{"formula": "Cs2SrOsO6", "sg": "Fm-3m, no. 225", "xc": "LDA", "remark": "without LO-TO splitting", "top zone-centre optical mode [cm-1]": 835}
{"formula": "GaBNAs", "sg": "P-6m2", "case": "at 0.5 GPa", "xc": "r2SCAN+D3(BJ)", "remark": "without LO-TO splitting", "top zone-centre optical mode [cm-1]": 943}
{"formula": "CuInTe2 (copper indium telluride)", "sg": "I-42d, no. 122", "case": "(110) biaxial strain, ε = -1.5%", "xc": "r2SCAN", "remark": "without LO-TO splitting", "top zone-centre optical mode [cm-1]": 176}
{"formula": "ordered Ga0.5Al0.5Bi", "sg": "R3m, no. 160", "xc": "vdW-DF", "remark": "without LO-TO splitting", "top zone-centre optical mode [cm-1]": 262}